We ran DFT (r2SCAN) on a Zn atom (bonded to 5 O; 3.78 Å from the defect) at an O vacancy (charge +2; the missing O was bonded to 3 In and 1 Ga; nearest metals Ga at 2.2 Å, In at 2.2 Å, In at 2.3 Å, In at 2.6 Å and Ga at 3.4 Å) in non-crystalline InGaZnO$_{4}$ (remark: not checked against measurements; a learned potential made the glass; without the cell's charged background, about 0.2 eV higher per unit of positive charge; with the core hole its sign may differ) and found that its Zn 1s binding energy shift in the initial-state approximation, relative to the Zn mean in the pristine film is 0.60 eV and its initial-state Zn 1s core-level shift (CLS) from the same atom's binding energy in the pristine structure is 0.43 eV.